DFT results

MACE-MPA-0 (machine-learned potential) run on trigonal Ba₃Sr₂In₄ intermetallic in P3̄m1, trigonal finished: compression modulus = 20 GPa
GGA-PBEsol run on monoclinic Cs₃Tl₂GaO₆ (cesium thallium gallium oxide) in C2/m, monoclinic finished: compression modulus = 88 GPa
GGA-PBEsol run on monoclinic BaIrCu intermetallic in C2/m, monoclinic finished: compression modulus = 65 GPa
PET-OMAD-S (machine-learned potential) run on orthorhombic Cu₂SiSe₂S in Cmc2₁, orthorhombic finished: compression modulus = 77 GPa